DFT results

- VNbO4 [Pmma, no. 51]: GGA-PBEsol electronic DOS in a window of about ±0.4 eV centered on the Fermi energy 0.421 states/eV per atom, spin polarization around the Fermi energy 49.36 %, largest single-site spin moment (m_max) 1.435 μ_B
- monoclinic cobalt diantimonide [P2_1/c, no. 14], +2.4% axial strain along [100] at fixed cross-section: LDA electronic DOS in a window of about ±0.4 eV centered on the Fermi energy 0.308 states/eV per atom
- RhPtCo3Al10 [Pm], +2.25% biaxial strain in the (001) plane: rev-vdW-DF2 electronic DOS in a window of about ±0.4 eV centered on the Fermi energy 0.427 states/eV per atom
- Al5BN3P3 [Cm], at 3 GPa: LDA electronic DOS in a window of about ±0.4 eV centered on the Fermi energy 0.053 states/eV per atom